Computed values

DFT-r2SCAN run on Rb₃Ac(AsO₄)₂ [P3̄m1, No. 164] finished: mean Bader atomic volume of rubidium = 26.7 Å^3, mean Bader atomic volume of actinium = 21.8 Å^3, mean Bader atomic volume of arsenic = 8.0 Å^3, mean Bader atomic volume of oxygen = 18.5 Å^3
r2SCAN+rVV10 run on K2SnHBr5 [Cmc21] finished: mean Bader atomic volume of potassium = 21.1 Å^3, mean Bader atomic volume of tin = 23.9 Å^3, mean Bader atomic volume of hydrogen = 5.2 Å^3, mean Bader atomic volume of bromine = 39.6 Å^3
DFT-r2SCAN run on SrIn₂As₂O₇ [R32, No. 155] finished: mean Bader atomic volume of strontium = 18.7 Å^3, mean Bader atomic volume of indium = 15.3 Å^3, mean Bader atomic volume of arsenic = 21.3 Å^3, mean Bader atomic volume of oxygen = 18.1 Å^3
r2SCAN+rVV10 run on C24H18N4O6PdS2 [P-1] finished: mean Bader atomic volume of nitrogen = 12.0 Å^3, mean Bader atomic volume of hydrogen = 6.3 Å^3, mean Bader atomic volume of palladium = 19.4 Å^3, mean Bader atomic volume of carbon = 10.6 Å^3, mean Bader atomic volume of oxygen = 19.4 Å^3, mean Bader atomic volume of sulfur = 5.7 Å^3
DFT-r2SCAN run on Ni₂Pd₃Au [P4/mmm, No. 123] finished: mean Bader atomic volume of nickel = 10.7 Å^3, mean Bader atomic volume of palladium = 15.2 Å^3, mean Bader atomic volume of gold = 17.2 Å^3
DFT-r2SCAN run on La14YZr [P4/mmm] finished: mean Bader atomic volume of lanthanum = 35.7 Å^3, mean Bader atomic volume of yttrium = 32.1 Å^3, mean Bader atomic volume of zirconium = 38.3 Å^3
DFT-r2SCAN run on Ti₃Co₄Cu [R3̄m, No. 166] finished: mean Bader atomic volume of titanium = 9.4 Å^3, mean Bader atomic volume of cobalt = 14.8 Å^3, mean Bader atomic volume of copper = 12.7 Å^3
r2SCAN+U run on BaW₂O₆ [C2/m, No. 12] finished: mean Bader atomic volume of barium = 25.9 Å^3, mean Bader atomic volume of tungsten = 10.1 Å^3, mean Bader atomic volume of oxygen = 15.7 Å^3
r2SCAN+U run on Tl₂U₃TaO₁₂ [P1̄, No. 2] finished: mean Bader atomic volume of thallium = 36.8 Å^3, mean Bader atomic volume of uranium = 14.8 Å^3, mean Bader atomic volume of tantalum = 9.0 Å^3, mean Bader atomic volume of oxygen = 16.4 Å^3
r2SCAN+rVV10 run on Cs₃U₂NpSe₆ [C2/m, No. 12] finished: mean Bader atomic volume of cesium = 38.0 Å^3, mean Bader atomic volume of uranium = 23.1 Å^3, mean Bader atomic volume of neptunium = 22.8 Å^3, mean Bader atomic volume of selenium = 37.3 Å^3
DFT-r2SCAN run on Mg₁₁Ni₄Ga₉ [Cmmm, No. 65] finished: mean Bader atomic volume of magnesium = 6.5 Å^3, mean Bader atomic volume of nickel = 22.8 Å^3, mean Bader atomic volume of gallium = 27.4 Å^3
DFT-r2SCAN run on ScCoPt2 [P4/mmm] finished: mean Bader atomic volume of scandium = 9.2 Å^3, mean Bader atomic volume of cobalt = 11.9 Å^3, mean Bader atomic volume of platinum = 19.6 Å^3
r2SCAN+U run on CaCoFeF₆ [P4₂nm, No. 102] finished: mean Bader atomic volume of calcium = 11.6 Å^3, mean Bader atomic volume of cobalt = 9.5 Å^3, mean Bader atomic volume of iron = 10.0 Å^3, mean Bader atomic volume of fluorine = 14.6 Å^3
DFT-r2SCAN run on Nb5Se2S2 [C2/m] finished: mean Bader atomic volume of niobium = 14.8 Å^3, mean Bader atomic volume of selenium = 24.0 Å^3, mean Bader atomic volume of sulfur = 20.3 Å^3
DFT-r2SCAN run on Hf₆PdGa₂ [P6̄2m, No. 189] finished: mean Bader atomic volume of hafnium = 18.1 Å^3, mean Bader atomic volume of palladium = 23.8 Å^3, mean Bader atomic volume of gallium = 22.9 Å^3
DFT-r2SCAN run on AgP₂HS₆ [C2/c, No. 15] finished: mean Bader atomic volume of silver = 21.8 Å^3, mean Bader atomic volume of phosphorus = 10.7 Å^3, mean Bader atomic volume of hydrogen = 3.8 Å^3, mean Bader atomic volume of sulfur = 27.4 Å^3
DFT-r2SCAN run on PmZn₃P₃ [P6₃/mmc, No. 194] finished: mean Bader atomic volume of promethium = 18.4 Å^3, mean Bader atomic volume of zinc = 14.5 Å^3, mean Bader atomic volume of phosphorus = 25.7 Å^3
r2SCAN+rVV10 run on NaGeI₃ [P2₁/m, No. 11] finished: mean Bader atomic volume of sodium = 9.9 Å^3, mean Bader atomic volume of germanium = 19.6 Å^3, mean Bader atomic volume of iodine = 48.4 Å^3
r2SCAN+rVV10 run on La₂YScBi₄ [P2/m, No. 10] finished: mean Bader atomic volume of lanthanum = 24.7 Å^3, mean Bader atomic volume of yttrium = 17.5 Å^3, mean Bader atomic volume of scandium = 13.6 Å^3, mean Bader atomic volume of bismuth = 45.0 Å^3
r2SCAN+rVV10 run on ScPSe₃S [P1̄, No. 2] finished: mean Bader atomic volume of scandium = 10.9 Å^3, mean Bader atomic volume of phosphorus = 13.4 Å^3, mean Bader atomic volume of selenium = 31.3 Å^3, mean Bader atomic volume of sulfur = 29.0 Å^3
DFT-r2SCAN run on Ca₅Al₅Bi [P6̄m2, No. 187] finished: mean Bader atomic volume of calcium = 16.3 Å^3, mean Bader atomic volume of aluminum = 28.0 Å^3, mean Bader atomic volume of bismuth = 60.4 Å^3
r2SCAN+U run on NaFeF₃ [Cmcm, No. 63] finished: mean Bader atomic volume of sodium = 7.9 Å^3, mean Bader atomic volume of iron = 9.6 Å^3, mean Bader atomic volume of fluorine = 13.7 Å^3
DFT-r2SCAN run on WCrMnAl [F-43m] finished: mean Bader atomic volume of tungsten = 18.4 Å^3, mean Bader atomic volume of chromium = 12.4 Å^3, mean Bader atomic volume of manganese = 14.1 Å^3, mean Bader atomic volume of aluminum = 7.5 Å^3
r2SCAN+rVV10 run on CsCdSnCl₅ [C2/c, No. 15] finished: mean Bader atomic volume of cesium = 38.8 Å^3, mean Bader atomic volume of cadmium = 20.4 Å^3, mean Bader atomic volume of tin = 22.6 Å^3, mean Bader atomic volume of chlorine = 35.7 Å^3